gas-phase protolytic ligand exchange between WCl<sub>5</sub> and CH<sub>3</sub>CH(CH<sub>3</sub>)OH forming W(CH<sub>3</sub>CH(CH<sub>3</sub>)O)Cl<sub>4</sub> and HCl by ωB97X-D3(BJ) => r(W–Cl) of the reacting bond in the first reactant 2.30 angstrom, first-reactant Mayer bond order for the W–Cl bond that undergoes reaction 1.10, q(W) (Hirshfeld, reactant 1) 0.51 e, internuclear distance of the reacting H–O bond in the second reactant 0.96 angstrom, second-reactant Mayer bond order for the H–O bond that undergoes reaction 0.98